[PBEsol] AlB₃N₄ [P4̄m2, tetragonal], +3.6% biaxial strain in the (001) plane: theoretical E_gap = 2.95 eV